crystal & space group & case & theory & remark & eigenvalue of A(³¹P) closest to zero [MHz] & ³¹P principal hyperfine coupling constant (intermediate in magnitude) [MHz] & ³¹P HFC A$_{zz}$ (principal value of largest magnitude) [MHz] \\
\hline
cubic indium phosphide & F$\bar{4}$3m & substitutional gold on the indium site ($\mathrm{Au_{In}}$), charge +1, spin 3/2, about Td symmetry, nucleus: P with 1 Au at 2.45 Å and 3 In at 2.58 Å, 2.45 Å from the atom with the most spin, mean of 4 alike & HSE06 & the ground state is unsure; the isotropic part lacks core polarization & 24.4 & 24.4 & 114 \\
zinc-blende gallium phosphide & F$\bar{4}$3m & magnesium–hydrogen defect pair ($\mathrm{Mg_{Ga}}$–$\mathrm{H_{i}}$), charge -1, spin 1/2, about Cs symmetry, nucleus: P with 1 H at 1.55 Å, 3 Ga at 2.34 to 2.49 Å and 1 Mg at 2.49 Å, 2.49 Å from the atom with the most spin & HSE06 & this charge is never the stable one; the isotropic part lacks core polarization & 449 & 508 & 561 \\